optB88-vdW run on SrHg3Ga (I4mm), +1.5% uniaxial strain along [100] finished: density of states within about 0.2 eV of the Fermi level = 0.453 states/eV per atom
LDA run on TiCu2Sb (P4/mmm) finished: density of states within about 0.2 eV of the Fermi level = 0.459 states/eV per atom, mean Fermi velocity = 4.485 10⁵ m/s
MS2 run on TiMo2Mn (F-43m), on the lattice of WMo2Mn finished: density of states within about 0.2 eV of the Fermi level = 0.860 states/eV per atom, mean Fermi velocity = 3.676 10⁵ m/s
LDA run on WTi3CN (Amm2) finished: density of states within about 0.2 eV of the Fermi level = 0.529 states/eV per atom
HSE06 run on La2Ni4ZnGe3 (P-4m2), on the lattice of La2Rh4ZnGe3 finished: density of states within about 0.2 eV of the Fermi level = 0.459 states/eV per atom
r2SCAN+SOC run on MnPdNi2 (P4/mmm) finished: density of states within about 0.2 eV of the Fermi level = 0.571 states/eV per atom, largest spin moment on one atom = 3.836 μB, largest orbital moment on one atom, in size = 0.042 μB
LDA run on CoNi2Ag (R-3m) finished: density of states within about 0.2 eV of the Fermi level = 1.272 states/eV per atom, mean Fermi velocity = 2.749 10⁵ m/s, spin polarisation near the Fermi level = -71.94 %, largest spin moment on one atom = 1.685 μB
r2SCAN run on TaNb3Mo3Al (R3) finished: density of states within about 0.2 eV of the Fermi level = 0.608 states/eV per atom
PBEsol run on Sr2Ge3Al (P-6m2) (remark: doubtful) finished: density of states within about 0.2 eV of the Fermi level = 0.428 states/eV per atom
WC run on L12 ZrPt3 finished: density of states within about 0.2 eV of the Fermi level = 0.172 states/eV per atom, mean Fermi velocity = 3.722 10⁵ m/s
SCAN run on ZrAg2In (P4mm) finished: density of states within about 0.2 eV of the Fermi level = 0.552 states/eV per atom, mean Fermi velocity = 4.854 10⁵ m/s
r2SCAN run on WTiSi2C4 (P3m1) (remark: doubtful: the average over energy may be far from the value at the Fermi level itself, and can even change the other way) finished: density of states within about 0.2 eV of the Fermi level = 0.283 states/eV per atom
PBEsol run on CuAg4In3 (P-6m2) (remark: doubtful) finished: density of states within about 0.2 eV of the Fermi level = 0.372 states/eV per atom
optB88-vdW run on Mg3Y2La (P4/mmm), on the lattice of Mg3Y2Sc finished: density of states within about 0.2 eV of the Fermi level = 1.019 states/eV per atom
r2SCAN run on Mg2NiAu (Fm-3m) finished: density of states within about 0.2 eV of the Fermi level = 0.412 states/eV per atom, mean Fermi velocity = 8.392 10⁵ m/s, shear modulus (Hill average) = 30.56 GPa, Young's modulus (Hill average) = 83.05 GPa, elastic constant C11 = 108.3 GPa, elastic constant C12 = 92.90 GPa
PBEsol run on CoPdAg2In (P3m1), +1.6% biaxial strain in the (0001) plane finished: density of states within about 0.2 eV of the Fermi level = 1.075 states/eV per atom, spin polarisation near the Fermi level = -65.47 %, largest spin moment on one atom = 1.860 μB, energy relative to the unstrained cell = 5.181 meV/atom, mean in-plane stress, positive in tension = 2.932 GPa
r2SCAN run on PdNi2InSb (P3m1), at 10 GPa finished: density of states within about 0.2 eV of the Fermi level = 0.471 states/eV per atom
HSE06 run on CoNiB2 (Amm2), at 4 GPa finished: density of states within about 0.2 eV of the Fermi level = 0.316 states/eV per atom, mean Fermi velocity = 5.198 10⁵ m/s
r2SCAN run on CuHgAs (P6_3mc) finished: density of states within about 0.2 eV of the Fermi level = 0.335 states/eV per atom
HSE06 run on SnGe (Cmc21) finished: density of states within about 0.2 eV of the Fermi level = 0.449 states/eV per atom, mean Fermi velocity = 8.317 10⁵ m/s
BEEF-vdW run on Hf3Zn2Ga (P-3m1) finished: density of states within about 0.2 eV of the Fermi level = 0.668 states/eV per atom
HISS run on MoRuNiAl (F-43m), on the lattice of TiRuNiAl finished: density of states within about 0.2 eV of the Fermi level = 0.282 states/eV per atom, spin polarisation near the Fermi level = 98.39 %, largest spin moment on one atom = 1.413 μB
HSE06 run on MgTaGe (P4/nmm) finished: density of states within about 0.2 eV of the Fermi level = 0.304 states/eV per atom
HSE06 run on ε1-copper germanide, +3% biaxial strain in the (010) plane finished: density of states within about 0.2 eV of the Fermi level = 0.215 states/eV per atom, mean in-plane stress, positive in tension = 5.928 GPa
TM run on AgInSn2 (P4/mmm), +2.25% shear strain between [100] and [001] finished: density of states within about 0.2 eV of the Fermi level = 0.392 states/eV per atom, mean Fermi velocity = 9.607 10⁵ m/s, energy relative to the unstrained cell = -0.409 meV/atom, shear stress = 0.178 GPa
rev-vdW-DF2 run on InBi (indium bismuthide) (P4/nmm), +1.6% biaxial strain in the (001) plane (remark: doubtful) finished: density of states within about 0.2 eV of the Fermi level = 0.327 states/eV per atom, energy relative to the unstrained cell = 3.000 meV/atom
PBEsol run on NbN2F4 (P-1) finished: density of states within about 0.2 eV of the Fermi level = 0.557 states/eV per atom
HSE06 run on SrCdSn (P6_3mc) finished: density of states within about 0.2 eV of the Fermi level = 0.051 states/eV per atom, shear modulus (Hill average) = 30.17 GPa, Young's modulus (Hill average) = 72.30 GPa, elastic constant C11 = 89.62 GPa, elastic constant C12 = 30.65 GPa, elastic constant C13 = 22.35 GPa
r2SCAN run on C54 TiSi2 (Fddd), -1.2% biaxial strain in the (001) plane finished: density of states within about 0.2 eV of the Fermi level = 0.343 states/eV per atom, energy relative to the unstrained cell = 4.334 meV/atom, mean in-plane stress, positive in tension = -4.417 GPa
r2SCAN+rVV10 run on IrCuGa4 (P4/mmm) finished: density of states within about 0.2 eV of the Fermi level = 0.438 states/eV per atom
PBEsol run on ordered In0.5Al0.5Sn (P4/mmm) finished: density of states within about 0.2 eV of the Fermi level = 0.458 states/eV per atom
PBEsol run on B2 cobalt monosilicide, -2.25% biaxial strain in the (001) plane finished: density of states within about 0.2 eV of the Fermi level = 0.614 states/eV per atom, mean Fermi velocity = 3.647 10⁵ m/s, spin polarisation near the Fermi level = -24.97 %, largest spin moment on one atom = 0.460 μB, energy relative to the unstrained cell = -5.154 meV/atom, mean in-plane stress, positive in tension = 0.817 GPa